First-principles data

* YTeCl (space group #129): r2SCAN+rVV10 crystal density 5.54 g/cm3, E_hull (compound itself excluded from the hull) 26 meV/atom, E_coh per atom 4.83 eV atom⁻¹